First-principles data

Within MACE-MPA-0 (machine-learned potential), Co3Fe2Ni3 in P4mm, No. 99 is found to have a volume of 11.2 A^3/atom.